DFT results

compound; case; functional; γ_surf [J m-2]
C11b moly disilicide(001) slab; 3.9 Å thick; PBEsol; 2.58
antifluorite diberyllium boride(111) slab; 7.9 Å thick; PET-OMat-S (machine-learned potential); 1.46